First-principles data

| compound | space group | method | interband ε2 (0.5 eV) | interband ε2 (0.75 eV) | interband ε2 (1 eV) | interband ε2 (1.25 eV) | interband ε2 (1.5 eV) | interband ε2 (2 eV) |
|---|---|---|---|---|---|---|---|---|
| Ta4SiSb2 | I4/mcm | r²SCAN | 38 | 26 | 22 | 20 | 23 | 24 |
| ZrPtSn | P63mc | r²SCAN | 0.22 | 3.6 | 22 | 23 | 17 | 23 |